Simulation summary

crystal	symmetry	system	functional	remark	result
a-In–Ga–Zn–O with cation ratio In:Ga:Zn = 2:3:1	-	In atom (bonded to 4 O at 2.02 to 2.08 Å), defect-free, quenched sample 7	r2SCAN	such values missed their lab check, which had only other elements; a learned potential made the glass; the sign means little, as η is near 1	C_Q(¹¹⁵In) -115 MHz; electric field gradient asymmetry parameter 0.93
silicon	Fd3̄m	substitutional O on the Si site at the 30° Shockley partial dislocation, Burgers vector 1/6⟨112⟩, line along ⟨110⟩, glide plane (111), core structure: glide set, with its core atoms paired along the line, one defect per 15.4 Å of line	dielectric-dependent r2SCAN hybrid on r2SCAN geometries	the same calculation in r2SCAN missed its lab check	defect–dislocation binding energy for q = 0, positive for attraction 1.82 eV
amorphous InZnO_x (In/Zn = 1/3)	-	Zn atom (bonded to 5 O; 3.81 Å from the defect) at interstitial H (charge -1; as H on metal; nearest metals Zn at 1.6 Å, In at 1.9 Å, Zn at 2.7 Å, Zn at 3.0 Å and Zn at 3.1 Å)	r2SCAN	such values missed their lab check; a learned potential made the glass; usually not the lowest form at this charge	zinc-67 quadrupolar coupling C_Q 6.9 MHz; electric field gradient asymmetry parameter 0.87
initially bare bixbyite Y2O3(111), after replacing 3.1 O per nm² by S	-	reaction O(surface) + H2S(g) → S(surface) + H2O(g), 1.94 nm² cell	(RPA+rSE)@PBEsol//r2SCAN+rVV10	not checked against measurements; rSE may overbind here	mean energy of reaction for building up this coverage from zero 0.16 eV
diffusion of the interstitial H along the Σ11 (113)[1-10] symmetric tilt grain boundary in fluorite NiSi2	-	-	PBEsol	not checked against measurements	defect formation energy at the boundary minus that of the same defect in bulk NiSi₂ -1.02 eV
a-In–Ga–Zn–O with cation ratio In:Ga:Zn = 1:3:6	-	O atom (bonded to 1 In, 1 Ga and 1 Zn; 3.75 Å from the defect) at interstitial H (charge -1; as a hydroxyl; nearest metals Zn at 2.5 Å, Zn at 2.6 Å, In at 2.7 Å, In at 2.8 Å and In at 3.1 Å)	HSE06 on r2SCAN geometries	such values missed their lab check; a learned potential made the glass; metals trap two of the electrons, and in HSE06 such forms are almost never as stable as charge +1	electric quadrupole coupling constant C_Q of the O-17 nucleus 5.25 MHz
interstitial H in amorphous In-Sc oxide (In:Sc = 5:1)	-	Fermi level at the conduction band minimum, against ½H2	DD-PBE0	a learned potential made the glass; not checked against measurements	formation energy standard deviation among defect sites, charge +1 0.11 eV; intersite standard deviation of the energy of formation at charge -1 (hydride centres only at charge -1) 0.34 eV
alpha-alumina	-	vanadium replacing aluminum, net spin 1 μB at charge +1 and 2 μB at charge 0	r2SCAN + one-dimensional multiphonon theory with HSE06 coupling	from an extrapolated curve; depends on where the coupling is taken; such values missed their lab check badly, and real capture can be far faster	direct multiphonon hole capture cross-section at 300 K, charge state 0 3.2e-18 cm²
4H-SiC	P63mc	Fe on C's site, 4H polytype, quasi-cubic (k) C site, charge +1, 1 unpaired electron, Fe relaxed off the site, like an interstitial beside a vacancy	r2SCAN	-	Fe off-site displacement Δr 1.11 angstrom
first intermediate in the aqueous cleavage of the Si-H bond of SiH(OH)2-H by F⁻	-	3 further explicit waters, etchant at 1 mol/L, associative path; at this point: adduct	ωB97M-V/SMD//B3LYP-D4	-	bond order (Wiberg) of the Si–H linkage to the departing fragment 0.84; intrinsic atomic orbital (IAO) charge on the Si center 1.41 e; charge of the departing H atom in the intrinsic atomic orbital basis -0.26 e; Wiberg bond order of the new Si–F bond 0.43
SiH₃SiH₂SiH₂ on EtCp-precovered (1.9 nm⁻²) Co/Si-terminated CoSi(100)	-	1.56 nm² cell	rev-vdW-DF2	this method missed its lab check on clean surfaces	ΔE_form (ref. SiH₄(g) and H₂(g)) -3.09 eV
reaction SiH₂I₂(g) + Si₂Cl₆(g) → SiH₂ISiCl₃(g) + SiCl₃I(g)	-	-	ωB97X-D3(BJ)	-	Si-Si distance (new bond in the first product) 2.31 Å; Si-Si Mayer bond order (new bond in the first product) 0.92; Si Hirshfeld charge (reaction site, first product) 0.19 e; distance between the newly bonded Si and I atoms in the second product 2.39 angstrom; Si–I Mayer bond order in the second product (new bond) 1.24; charge on the silicon centre in the second product by Hirshfeld partitioning 0.29 e